Simulation summary

Crystal  System  Method  Remark  Isotropic HFCC of ²⁹Si [MHz]  b(²⁹Si) (A∥ = a + 2b) [MHz]
Si  nearest-neighbor Zn_{Si}–Zn_{Si} pair, charge 0, spin 1, about D3d symmetry, nucleus: Si with 4 Si at 2.35 to 2.36 Å, 5.87 Å from the atom with the most spin, mean of 12 alike  r²SCAN on HSE06 geometries  the ground state is unsure; probably depends on the cell's size; the isotropic part lacks core polarization  -0.72  -0.56